DFT results

| Crystal | Symmetry | Functional | Total magnetic moment per atom [μ_B/atom] |
|---|---|---|---|
| Al5Ni2Co2Ru | Amm2 | DFT-PBEsol | 0.0 |